Calculated properties

CaMgS₂ in R3̄m by derived from AMSET without the carriers' screening of phonons (r2SCAN's bands fitted to HSE06's, with spin-orbit coupling), and from the phonons' Boltzmann equation (r2SCAN) → peak figure of merit with electrons at 900 K for the lattice scaled from 300 K 0.283
Ba₃SrMo₄O₁₆ in P4̄, temperature: 900, bands: hse06, carriers: electrons, doping: 19 by derived from AMSET without the carriers' screening of phonons (r2SCAN's bands fitted to HSE06's, with spin-orbit coupling), and from the phonons' Boltzmann equation (r2SCAN+U) → peak figure of merit with electrons at 900 K for the lattice scaled from 300 K 0.065
Bi4CdSe7 in P-3m1 by derived from AMSET without the carriers' screening of phonons (r2SCAN's bands fitted to HSE06's, with spin-orbit coupling), and from the phonons' Boltzmann equation (r2SCAN+rVV10) → peak figure of merit with electrons at 900 K for the lattice scaled from 300 K 0.316
Cs2P2S6 in Immm by derived from AMSET without the carriers' screening of phonons (r2SCAN's bands fitted to HSE06's, with spin-orbit coupling), and from the phonons' Boltzmann equation (r2SCAN+rVV10) → peak figure of merit with electrons at 900 K for the lattice scaled from 300 K 0.52
wolframite-type ZnWO₄ by derived from AMSET without the carriers' screening of phonons (r2SCAN's bands fitted to HSE06's, with spin-orbit coupling), and from the phonons' Boltzmann equation (r2SCAN) → peak figure of merit with electrons at 900 K for the lattice scaled from 300 K 0.098